DFT results

## ZrSi4C5 in R3m, #160
GFN1-xTB (tight binding) results
cell volume per atom: 12.4 Å³ per atom